According to r2SCAN+rVV10, a metal-ferroelectric-metal stack of (111)-oriented Pca2_1 Hf0.5Zr0.5O2 and Rh(111) electrodes at zero bias (6 cation planes thick, ordered alloy, fcc Rh strained to fit the film, abrupt single-domain model, polarization counted from cubic fluorite, with 1 O removed for each outermost cation at its top interface, polarized toward the top interface, planes counted from the interface that the polarization points away from) (remark: not checked against measurements) has an out-of-plane polar displacement of cations relative to anions in cation layer 1 of 0.11 Å, an out-of-plane polar displacement of cations relative to anions in cation layer 2 of 0.15 Å, an out-of-plane polar displacement of cations relative to anions in cation layer 3 of 0.14 Å, an out-of-plane polar displacement of cations relative to anions in cation layer 4 of 0.14 Å and an out-of-plane polar displacement of cations relative to anions in cation layer 5 of 0.13 Å. At the r2SCAN+rVV10 level, the Ru(0001)/w-Al0.67Sc0.33N(0001)/Ru(0001) junction in short circuit (8 cation planes thick, ordered alloy with zigzag chains of the rarer cation, hcp Ru strained to fit the film, abrupt single-domain model, with 2/3 N added for each outermost cation at its top interface, polarized toward the top interface, planes counted from the interface that the polarization points away from) (remark: not checked against measurements) shows an out-of-plane polar displacement of cations relative to anions in cation layer 1 of 0.51 Å, an out-of-plane polar displacement of cations relative to anions in cation layer 2 of 0.52 Å, an out-of-plane polar displacement of cations relative to anions in cation layer 3 of 0.52 Å, an out-of-plane polar displacement of cations relative to anions in cation layer 4 of 0.53 Å, an out-of-plane polar displacement of cations relative to anions in cation layer 5 of 0.53 Å and an out-of-plane polar displacement of cations relative to anions in cation layer 6 of 0.51 Å. At the r2SCAN+rVV10 level, a wurtzite Al0.67Sc0.33N(0001) capacitor with short-circuited Mo(110) electrodes (8 cation planes thick, ordered alloy with zigzag chains of the rarer cation, bcc Mo strained to fit the film, single domain, with In in place of all the outermost cations at its top interface, polarized toward the top interface, planes counted from the interface that the polarization points away from) (remark: not checked against measurements; an interface reacted) shows an out-of-plane polar displacement of cations relative to anions in cation layer 1 of 0.53 Å, an out-of-plane polar displacement of cations relative to anions in cation layer 2 of 0.50 Å, an out-of-plane polar displacement of cations relative to anions in cation layer 3 of 0.51 Å, an out-of-plane polar displacement of cations relative to anions in cation layer 4 of 0.51 Å, an out-of-plane polar displacement of cations relative to anions in cation layer 5 of 0.51 Å and an out-of-plane polar displacement of cations relative to anions in cation layer 6 of 0.50 Å. At the r2SCAN+rVV10 level, a wurtzite Al0.67Sc0.33N(0001) capacitor with short-circuited Ir(111) electrodes (8 cation planes thick, ordered alloy with zigzag chains of the rarer cation, fcc Ir strained to fit the film, abrupt single-domain model, polarized from bottom to top, with one N vacancy in the outermost layer at the top interface, one per 55 Å², neutral cell, planes counted from the interface that the polarization points away from) (remark: not checked against measurements) shows an out-of-plane polar displacement of cations relative to anions in cation layer 1 of 0.45 Å, an out-of-plane polar displacement of cations relative to anions in cation layer 2 of 0.49 Å, an out-of-plane polar displacement of cations relative to anions in cation layer 3 of 0.48 Å, an out-of-plane polar displacement of cations relative to anions in cation layer 4 of 0.48 Å, an out-of-plane polar displacement of cations relative to anions in cation layer 5 of 0.47 Å and an out-of-plane polar displacement of cations relative to anions in cation layer 6 of 0.48 Å. According to r2SCAN+rVV10, the short-circuited RuAl(001)/wz-Ga0.67Sc0.33N(0001)/RuAl(001) heterostructure with each electrode terminated by its Ru plane (8 cation planes thick, ordered alloy with zigzag chains of the rarer cation, CsCl-type RuAl strained to fit the film, single domain, planes counted from the interface that the polarization points away from) (remark: not checked against measurements; an interface reacted) has an out-of-plane polar displacement of cations relative to anions in cation layer 1 of 0.56 Å, an out-of-plane polar displacement of cations relative to anions in cation layer 2 of 0.56 Å, an out-of-plane polar displacement of cations relative to anions in cation layer 3 of 0.57 Å, an out-of-plane polar displacement of cations relative to anions in cation layer 4 of 0.57 Å, an out-of-plane polar displacement of cations relative to anions in cation layer 5 of 0.57 Å and an out-of-plane polar displacement of cations relative to anions in cation layer 6 of 0.58 Å. According to r2SCAN+rVV10, a metal-ferroelectric-metal stack of (111)-oriented Pca2_1 Hf0.5Zr0.5O2 and Ir(111) electrodes at zero bias (6 cation planes thick, ordered alloy, fcc Ir strained to fit the film, abrupt single-domain model, polarization counted from cubic fluorite, with 1/2 N added for each outermost cation at its top interface, polarized toward the top interface, planes counted from the interface that the polarization points away from) (remark: not checked against measurements) has an out-of-plane polar displacement of cations relative to anions in cation layer 1 of 0.14 Å, an out-of-plane polar displacement of cations relative to anions in cation layer 2 of 0.19 Å, an out-of-plane polar displacement of cations relative to anions in cation layer 3 of 0.18 Å, an out-of-plane polar displacement of cations relative to anions in cation layer 4 of 0.18 Å, an out-of-plane polar displacement of cations relative to anions in cation layer 5 of 0.18 Å and an out-of-plane polar displacement of cations relative to anions in cation layer 6 of 0.23 Å.